DFT results

| crystal | case | theory | remark | result |
|---|---|---|---|---|
| GaN (10-10) face with all top gallium sites singly occupied by NH2 and all top nitrogen sites singly occupied by hydrogen | surface Ga atom (bonded to 4 N; 2.7 Å below the surface's top heavy atom; one of 6 alike) | HSE06 ΔSCF on r2SCAN+rVV10 geometries | its lab check passed, but had no case like this; its calibration, in a metal, may not carry over | core-level Ga 2p3/2 binding energy (from the vacuum level, calibrated to one measured line) 1121.32 eV |
| rearranged F-bearing amorphous SiO2 surface at an adsorbed HF coverage of 2.8 nm⁻² | A = 1.45 nm² per surface cell | HSE06//r2SCAN+rVV10 | a rebuilt layer, which a real surface needn't reach; one patch of a glass that a learned potential made | shift of the vacuum level from the unmodified surface (against the potential deep in the slab) -0.51 eV |
| low-density a-InGaZnO4 (ρ = 5.24 g/cm³) | In atom (bonded to 6 O; 3.37 Å from the defect) at interstitial H (charge -1; as a hydroxyl; nearest metals Zn at 2.5 Å, In at 2.7 Å, In at 2.9 Å, Zn at 3.0 Å and In at 3.4 Å) | DFT (r2SCAN) | not checked against measurements; a learned potential made the glass; the structure isn't a minimum in HSE06; it may ionize in a larger cell; metals trap two of the electrons, and in HSE06 such forms are almost never as stable as charge +1; without the cell's charged background, about 0.2 eV higher per unit of positive charge; with the core hole its sign may differ | initial-state In 1s binding-energy shift (relative to its element's mean in the defect-free film) 0.08 eV; initial-state In 1s binding-energy shift (relative to the same atom without the defect) 0.03 eV |
| bare molybdenum(110) | reaction Ru(tmm)(CO)3 → C7H5O3Ru* + H* (by C-H scission; Ru(tmm)(CO)3 = tricarbonyl(trimethylenemethane)ruthenium) at a full inhibitor layer of ethanol (bound by EtOH → C2H5O* + ½ H2; 5.9 per nm²), less one molecule per cell,, lateral cell area 1.54 nm², under 10 Pa of gas | transition-state theory on optB88-vdW//r2SCAN+rVV10 | not checked against measurements; a lower path may exist; assumes that the H is carried off; from a constrained structure, not a true saddle; the inhibitors move aside, over an unknown barrier; the reference layer relaxed to a lower form; the top may be a constrained point on the way into the layer; with estimated vibrations | log10 of the net rate per site in s⁻¹, ignoring competing reactions (150 °C) -8.1; log10 of the net rate per site in s⁻¹, ignoring competing reactions (250 °C) -6.9; log10 of the net rate per site in s⁻¹, ignoring competing reactions (350 °C) -6.0 |